orthorhombic Y6IrAg5 [Cmmm, No. 65]
functional: r2SCAN meta-GGA
unscreened plasma frequency: 3.98 eV
vF,rms: 4.63 ×10⁵ m/s
ρλ: 15.5 ×10⁻¹⁶ Ω m²
minimum plasma frequency: 3.62 eV
largest principal plasma frequency: 4.35 eV
product of resistivity and electron mean free path along the most favourable axis: 13.7 ×10⁻¹⁶ Ω m²

triclinic ordered Pd8Sb0.5P2.5 [P-1, No. 2]
functional: r2SCAN meta-GGA
unscreened plasma frequency: 2.44 eV
vF,rms: 2.94 ×10⁵ m/s
ρλ: 26.3 ×10⁻¹⁶ Ω m²
minimum plasma frequency: 2.22 eV
largest principal plasma frequency: 2.57 eV
product of resistivity and electron mean free path along the most favourable axis: 23.6 ×10⁻¹⁶ Ω m²

hexagonal Tb12Re5C15 [P-62m, No. 189]
functional: r2SCAN meta-GGA
unscreened plasma frequency: 1.37 eV
vF,rms: 2.05 ×10⁵ m/s
ρλ: 59.0 ×10⁻¹⁶ Ω m²
minimum plasma frequency: 1.37 eV
largest principal plasma frequency: 1.38 eV
product of resistivity and electron mean free path along the most favourable axis: 52.8 ×10⁻¹⁶ Ω m²

TiVWAl [F-43m]
functional: r2SCAN meta-GGA
unscreened plasma frequency: 2.24 eV
vF,rms: 3.18 ×10⁵ m/s
ρλ: 32.7 ×10⁻¹⁶ Ω m²
spin polarisation of the current: 8 %

monoclinic MnIr2 [Cm, No. 8]
functional: r2SCAN meta-GGA
unscreened plasma frequency: 3.51 eV
vF,rms: 3.24 ×10⁵ m/s
ρλ: 14.6 ×10⁻¹⁶ Ω m²
minimum plasma frequency: 2.06 eV
largest principal plasma frequency: 4.57 eV
product of resistivity and electron mean free path along the most favourable axis: 9.81 ×10⁻¹⁶ Ω m²

tetragonal Ta2RuPd [P4/mmm, No. 123]
functional: r2SCAN meta-GGA
unscreened plasma frequency: 5.14 eV
vF,rms: 4.83 ×10⁵ m/s
ρλ: 9.91 ×10⁻¹⁶ Ω m²
minimum plasma frequency: 3.28 eV
largest principal plasma frequency: 5.85 eV
product of resistivity and electron mean free path along the most favourable axis: 7.59 ×10⁻¹⁶ Ω m²

orthorhombic ordered YSn0.5Si0.5 [Amm2, No. 38]
functional: r2SCAN meta-GGA
unscreened plasma frequency: 3.69 eV
vF,rms: 5.32 ×10⁵ m/s
ρλ: 19.7 ×10⁻¹⁶ Ω m²
minimum plasma frequency: 1.94 eV
largest principal plasma frequency: 5.40 eV
product of resistivity and electron mean free path along the most favourable axis: 8.95 ×10⁻¹⁶ Ω m²

orthorhombic Pt2ZnAl3 [Pmc21, No. 26]
functional: r2SCAN meta-GGA
unscreened plasma frequency: 5.21 eV
vF,rms: 9.71 ×10⁵ m/s
ρλ: 18.3 ×10⁻¹⁶ Ω m²
minimum plasma frequency: 4.13 eV
largest principal plasma frequency: 6.84 eV
product of resistivity and electron mean free path along the most favourable axis: 11.3 ×10⁻¹⁶ Ω m²

monoclinic Mg2Pd2Si [C2/c, No. 15]
functional: r2SCAN meta-GGA
unscreened plasma frequency: 4.55 eV
vF,rms: 6.52 ×10⁵ m/s
ρλ: 16.5 ×10⁻¹⁶ Ω m²
minimum plasma frequency: 3.40 eV
largest principal plasma frequency: 5.66 eV
product of resistivity and electron mean free path along the most favourable axis: 11.0 ×10⁻¹⁶ Ω m²

tetragonal Pd8Sb [I4/mmm, No. 139]
functional: r2SCAN meta-GGA
unscreened plasma frequency: 4.81 eV
vF,rms: 3.66 ×10⁵ m/s
ρλ: 9.39 ×10⁻¹⁶ Ω m²
minimum plasma frequency: 4.68 eV
largest principal plasma frequency: 5.06 eV
product of resistivity and electron mean free path along the most favourable axis: 8.64 ×10⁻¹⁶ Ω m²

monoclinic NbNiSe2 [P21/c, No. 14]
functional: r2SCAN+rVV10
unscreened plasma frequency: 1.61 eV
vF,rms: 2.65 ×10⁵ m/s
ρλ: 53.7 ×10⁻¹⁶ Ω m²
minimum plasma frequency: 0.96 eV
largest principal plasma frequency: 2.31 eV
product of resistivity and electron mean free path along the most favourable axis: 27.8 ×10⁻¹⁶ Ω m²

tetragonal Hf3Rh2C2 [I4/mmm, No. 139]
functional: r2SCAN meta-GGA
unscreened plasma frequency: 3.39 eV
vF,rms: 5.55 ×10⁵ m/s
ρλ: 25.4 ×10⁻¹⁶ Ω m²
minimum plasma frequency: 0.97 eV
largest principal plasma frequency: 4.09 eV
product of resistivity and electron mean free path along the most favourable axis: 17.6 ×10⁻¹⁶ Ω m²